DFT results

one-OH-one-H-per-dimer Si(100)-(2×1) with all OH on the same side of the row, after 1.7 nm⁻² of the OH is displaced by F, removal of one surface atom as SiF2(g), surface area of 1.18 nm² per cell | RPBE//r2SCAN+rVV10 (remark: not checked against measurements; an upper bound) | removal energy (at the easiest site found, with any ligands taken from the surface): 4.04 eV
Al(110) slab, initially bare, with F surface coverage of 13.3 atoms per square nanometre, removal of one surface atom as AlF(g), surface area of 0.90 nm² per cell | r2SCAN+rVV10 (remark: not checked against measurements; a rebuilt layer, which a real surface needn't reach; an upper bound) | removal energy (at the easiest site found, with any ligands taken from the surface): 3.05 eV
amorphous InGaZnO$_4$ with OH (rearranged, 6.9 HF adsorbed per nm²), removal of one surface atom as ZnF2(g), surface area of 1.16 nm² per cell | HSE06//r2SCAN+rVV10 (remark: not checked against measurements; a rebuilt layer, which a real surface needn't reach; an upper bound; one patch of a glass that a learned potential made) | removal energy (at the easiest site found, with any ligands taken from the surface): 2.51 eV
Si$_{0.5}$Ge$_{0.5}$(100)-(2×1) with one H per dimer atom, after adsorption of 3.3 HCl per nm², removal of one surface atom as SiCl4(g), surface area of 1.23 nm² per cell | r2SCAN+rVV10 (remark: not checked against measurements; a rebuilt layer, which a real surface needn't reach; an upper bound; one random arrangement of the alloy) | removal energy (at the easiest site found, with any ligands taken from the surface): 0.52 eV